## monoclinic SnIn3Pt2Ca2 in Cm, #8
r²SCAN results
Ca 3d partial density of states at the Fermi level per eV per Ca atom: 0.27
Pt 5d partial density of states at the Fermi level per eV per Pt atom: 0.16
In 5s partial density of states at the Fermi level per eV per In atom: 0.051
In 5p partial density of states at the Fermi level per eV per In atom: 0.34
Sn 5s partial density of states at the Fermi level per eV per Sn atom: 0.046
Sn 5p partial density of states at the Fermi level per eV per Sn atom: 0.31

## orthorhombic RuLa3Ge2 in Pnma, #62
r²SCAN results
La 5d partial density of states at the Fermi level per eV per La atom: 0.46
La 4f partial density of states at the Fermi level per eV per La atom: 0.071
Ru 4d partial density of states at the Fermi level per eV per Ru atom: 0.75
Ge 4s partial density of states at the Fermi level per eV per Ge atom: 0.010
Ge 4p partial density of states at the Fermi level per eV per Ge atom: 0.45

## Mg3Pd2Zn7 in R-3m
r²SCAN results
Pd 4d partial density of states at the Fermi level per eV per Pd atom: 0.21
Zn 3d partial density of states at the Fermi level per eV per Zn atom: 0.007

## orthorhombic Al3Zn2Y3 in Cmcm, #63
r²SCAN results
Y 4d partial density of states at the Fermi level per eV per Y atom: 0.80
Zn 3d partial density of states at the Fermi level per eV per Zn atom: 0.015
Al 3p partial density of states at the Fermi level per eV per Al atom: 0.28

## rhombohedral Th3CeLa4N8 in R-3m, #166
r²SCAN results
La 5d partial density of states at the Fermi level per eV per La atom: 0.58
La 4f partial density of states at the Fermi level per eV per La atom: 0.072
Ce 5d partial density of states at the Fermi level per eV per Ce atom: 0.35
Ce 4f partial density of states at the Fermi level per eV per Ce atom: 1.69
Th 6d partial density of states at the Fermi level per eV per Th atom: 0.28
Th 5f partial density of states at the Fermi level per eV per Th atom: 0.16

## hexagonal VNbCP in P-6m2, #187
r²SCAN results
Nb 4d partial density of states at the Fermi level per eV per Nb atom: 0.43
V 3d partial density of states at the Fermi level per eV per V atom: 0.82
C 2p partial density of states at the Fermi level per eV per C atom: 0.075
P 3p partial density of states at the Fermi level per eV per P atom: 0.096

## YScCu in Pnma
r²SCAN results
Y 4d partial density of states at the Fermi level per eV per Y atom: 0.73
Sc 3d partial density of states at the Fermi level per eV per Sc atom: 0.76
Cu 3d partial density of states at the Fermi level per eV per Cu atom: 0.058

## monoclinic VPu2Tl3S6 in C2/m, #12
r²SCAN results
Tl 6s partial density of states at the Fermi level per eV per Tl atom: 0.003
Tl 6p partial density of states at the Fermi level per eV per Tl atom: 0.013
Pu 6d partial density of states at the Fermi level per eV per Pu atom: 0.022
Pu 5f partial density of states at the Fermi level per eV per Pu atom: 0.22
V 3d partial density of states at the Fermi level per eV per V atom: 0.66
S 3p partial density of states at the Fermi level per eV per S atom: 0.041

## monoclinic AgSr4N in P2_1/c, #14
r²SCAN results
Sr 4d partial density of states at the Fermi level per eV per Sr atom: 0.47
Ag 4d partial density of states at the Fermi level per eV per Ag atom: 0.012
N 2p partial density of states at the Fermi level per eV per N atom: 0.16

## monoclinic MoTe2
r2SCAN+rVV10 results
Mo 4d partial density of states at the Fermi level per eV per Mo atom: 0.21
Te 5s partial density of states at the Fermi level per eV per Te atom: 0.003
Te 5p partial density of states at the Fermi level per eV per Te atom: 0.20

## hexagonal In3Mg6La2 in P-62m, #189
r²SCAN results
La 5d partial density of states at the Fermi level per eV per La atom: 0.98
La 4f partial density of states at the Fermi level per eV per La atom: 0.12
In 5s partial density of states at the Fermi level per eV per In atom: 0.020
In 5p partial density of states at the Fermi level per eV per In atom: 0.71

## orthorhombic Zn8Ba3 in Immm, #71
r²SCAN results
Ba 5d partial density of states at the Fermi level per eV per Ba atom: 1.18
Zn 3d partial density of states at the Fermi level per eV per Zn atom: 0.006

## triclinic Cu4PtPd7 in P-1, #2
r²SCAN results
Pd 4d partial density of states at the Fermi level per eV per Pd atom: 1.23
Pt 5d partial density of states at the Fermi level per eV per Pt atom: 1.72
Cu 3d partial density of states at the Fermi level per eV per Cu atom: 0.40

## Zr5Rh2In4 in Pbam
r²SCAN results
Zr 4d partial density of states at the Fermi level per eV per Zr atom: 0.36
Rh 4d partial density of states at the Fermi level per eV per Rh atom: 0.20
In 5s partial density of states at the Fermi level per eV per In atom: 0.015
In 5p partial density of states at the Fermi level per eV per In atom: 0.12

## hexagonal CuIr2Mg3Y3 in P-62m, #189
r²SCAN results
Y 4d partial density of states at the Fermi level per eV per Y atom: 0.90
Ir 5d partial density of states at the Fermi level per eV per Ir atom: 0.32
Cu 3d partial density of states at the Fermi level per eV per Cu atom: 0.068

## orthorhombic Sn9Mg2Ba3 in Immm, #71
r²SCAN results
Ba 5d partial density of states at the Fermi level per eV per Ba atom: 0.30
Sn 5s partial density of states at the Fermi level per eV per Sn atom: 0.050
Sn 5p partial density of states at the Fermi level per eV per Sn atom: 0.32